Calculated properties

[PET-OMAD-S (machine-learned potential)] Sn4GeC3 (Cm) (remark: doubtful: the cell and its end members may not have kept one structure): ΔE_mix vs. C2/m SnGe and C2/m SnC = 166.3 meV/atom